DFT results

PET-OMAD-S (machine-learned potential) run on ordered PtGe0.25Si0.75 (Cmc21, no. 36), -1% (001) biaxial strain finished: volume = 15 Å3/atom
PET-OMat-S (machine-learned potential) run on Ag3Cu11Ir2 (P3m1, no. 156) finished: bulk modulus = 149 GPa
PET-OMat-S (machine-learned potential) run on GeSiW (I4mm, no. 107) finished: lowest ω_opt(Γ) (< 0 if imaginary) = 173.3 cm^-1
MACE-MPA-0 (machine-learned potential) run on LuGe2TaO6 (Fm-3m) finished: formation enthalpy = -2.1 eV per atom
DFT (PBE) run on Ba2O6RuTa (Fm-3m, no. 225) finished: mass density = 7.955 g/cm3, nearest-neighbor distance averaged over all atoms = 2.194 Å, unit cell dimension a = 8.168 Å, ⟨d⟩ from the Ru site to its 6 NNs = 2.071 Å
SevenNet-l3i5 (machine-learned potential) run on GaN2Y (P3m1, no. 156) finished: lowest ω_opt(Γ) (< 0 if imaginary) = 113.1 cm^-1
PET-MAD-S 1.6 (machine-learned potential) run on CGe5Pb4 (R3m, no. 160) finished: elastic stiffness c11 = 21.21 GPa, elastic stiffness c12 = 83.43 GPa, elastic stiffness c13 = 32.49 GPa, elastic stiffness c33 = 85.86 GPa, elastic stiffness c44 = 10.71 GPa
MACE-MPA-0 (machine-learned potential) run on ordered W0.125Mo0.875 (P2/m, no. 10), -0.8% (100) biaxial strain finished: E_strain = 2.654 meV atom⁻¹, average in-plane normal stress (+ tensile, − compressive) = -3.447 GPa